Calculated properties

[MACE-MPA-0 (machine-learned potential)] Ti2TaNbO8 [C222] (remark: doubtful: the cell and its end members may not have kept one structure): mixing enthalpy with respect to I-4m2 TiTaO4 and I-4m2 TiNbO4 = -4.536 meV per atom